Simulation summary

Q: What does DD-PBE0 on HSE06 geometries give for the point defect Mg_Si in beta-Si3N4 (charge -1, spin 1/2, about Cs symmetry, nucleus: N with 3 Si at 1.72 to 1.74 Å, 2.76 Å from the atom with the most spin, mean of 2 alike)?
A: The isotropic ¹⁴N hyperfine coupling a is 0.85 MHz, the axial ¹⁴N hyperfine coupling b (A∥ = a + 2b) is 1.29 MHz, the quadrupole coupling eQVzz/h of ¹⁴N is -2.34 MHz and the net spin on the atom (in its Voronoi cell) is 0.018 electrons.

Task: estimate the HSE06 result for interstitial C in wurtzite AlN in P63mc (charge +3, spin 1/2, about C3v symmetry, nucleus: N with 4 Al at 1.85 to 1.92 Å, 4.54 Å from the atom with the most spin, mean of 3 alike) (remark: this charge is never the stable one; a lower, rearranged state exists).
Answer: isotropic ¹⁴N hyperfine coupling a 2.19 MHz, axial ¹⁴N hyperfine coupling b (A∥ = a + 2b) 0.43 MHz, quadrupole coupling eQVzz/h of ¹⁴N 0.42 MHz, field-gradient asymmetry η 0.05, net spin on the atom (in its Voronoi cell) 0.008 electrons and net s spin on the atom (in its PAW sphere) 0.001 electrons

Task: estimate the DD-PBE0 on HSE06 geometries result for B on Ga's site next to a vacancy of Ga in wurtzite GaN in P63mc (charge -1, spin 1, about C1 symmetry, nucleus: N with 3 Ga at 1.92 to 1.93 Å, 3.63 Å from the atom with the most spin).
Answer: isotropic ¹⁴N hyperfine coupling a 17.0 MHz, axial ¹⁴N hyperfine coupling b (A∥ = a + 2b) 18.5 MHz, quadrupole coupling eQVzz/h of ¹⁴N 3.80 MHz and net spin on the atom (in its Voronoi cell) 0.804 electrons

Task: estimate the DD-PBE0 on HSE06 geometries result for V_O–V_Si in sinoite (Si2N2O) (charge 0, spin 1, about C1 symmetry, nucleus: N with 2 Si at 1.70 to 1.71 Å, 3.0 Å from the atom with the most spin) (remark: the ground state is unsure).
Answer: isotropic ¹⁴N hyperfine coupling a 22.4 MHz, axial ¹⁴N hyperfine coupling b (A∥ = a + 2b) 17.8 MHz, quadrupole coupling eQVzz/h of ¹⁴N 4.80 MHz and net spin on the atom (in its Voronoi cell) 0.784 electrons